Simulation summary

r2SCAN+rVV10 run on chalcanthite (CuSO4·5H2O) finished: magnetic moment = 0.05 μB/atom
RPBE run on Os4CeP12 (Im-3, No. 204) finished: magnetic moment = 0.00 μB/atom
HSEsol run on Th3Si2 (P4/mbm) finished: magnetic moment = 0.00 μB/atom
LAK run on M-type hexaferrite Fe12PbO19 finished: magnetic moment = 0.62 μB/atom; vs experiment: saturation moment per atom 0.613 μB (hexaferrite)